Crystal	Method	Remark	Refractive index at 633 nm
In₀.₃₈Sn₀.₃₅Zn₀.₂₇O₁.₅₄ glass	r2SCAN with HSE06's shift	a learned potential made the glass	2.116